Computed values

DFT (r2SCAN) predicts that B2C3Ni2Th3 (I4/mmm, no. 139) has a density of 10.01 g/cm³, an energy above competing phases of 7 meV/atom, a cohesive energy of 6.77 eV/atom and a states at Fermi level of 0.44 per eV per atom.

DFT (r2SCAN) predicts that GaInO5Zn2 (P63/mmc, no. 194) has a volume of 11.7 Å³/atom.

derived from r2SCAN and from the RPA on formation and cohesion (on r2SCAN's orbitals) gives CaIr3Si2 (Imma, no. 74) a disagreement between the RPA's formation energy and the functional's of 0.12 eV per atom.

r2SCAN+U gives α-FeSO4 (Cmcm) a theoretical least direct gap of 3.28 eV.